First-principles data

AlBeMgLiTe4 [#82]; HSE06; calculated minimum vertical gap between the valence and conduction bands 2.98 eV; calculated electronic band gap Eg with SOC included 2.71 eV
Al16Sb19 [R3]; HSE06; calculated minimum vertical gap between the valence and conduction bands 1.21 eV; calculated electronic band gap Eg with SOC included 0.99 eV
Al5Rh3NiO(001) surface [#115]; PBEsol; vacuum work function 8.5 eV
Hf2CuAg2NaO6 [#12]; r2SCAN; enthalpy of formation -2.2 eV atom⁻¹
ZnBeSi2As4(102) surface [#82]; r2SCAN; surface energy γ 0.9 J m⁻²
AlZnAsTe [#160]; HSE06+D3; magnetic moment per atom 0.0 μB/atom
Si4O7Te [#190]; r²SCAN, with faces that a learned potential relaxed and DFT didn't; formation energy of a 5 nm nanoparticle from MLIP-relaxed slabs (no DFT relaxation) -2.439 eV atom⁻¹
orthorhombic perovskite HfSrO3 [#62], ion: Mn2+, site: Sr; r²SCAN+U, scaled to measurement; r2SCAN+U-derived photon energy of Mn(II) emission 2.12 eV
Mo2ZnLi2O8 [#146]; HSE06; calculated energy gap 5.7 eV
Sc2BeTe4 [#62]; r²SCAN+rVV10, harmonic; r2SCAN-calculated lowest optical vibrational frequency at Γ (minus sign for imaginary modes) 39 1/cm; largest vibrational wavenumber at the Brillouin-zone centre (r2SCAN, LO shift omitted) 445 1/cm; DFT (r2SCAN) frequency of the lowest-lying period-doubling lattice mode (imaginary taken as negative) 24 1/cm; r²SCAN minimum phonon frequency (negative if imaginary, otherwise set to 0) 0 1/cm; phonon cutoff frequency from r2SCAN 457 1/cm; first moment of the normalized r2SCAN phonon density of states 167 1/cm
Si5As3H [P-3m1]; HSE06; calculated minimum vertical gap between the valence and conduction bands 1.52 eV; calculated electronic band gap Eg with SOC included 1.51 eV
Li2Ga2TiGeO8 [R3], interstitial H; derived from HSE06, and from the study of a defect (r²SCAN, against HSE06's band edges); H⁺ formation energy at the hydrogen donor level 2.00 eV